## Na5InO4 (space group P2/m)
DFT-r2SCAN results
mean first-shell distance at the Na site: 2.462 Å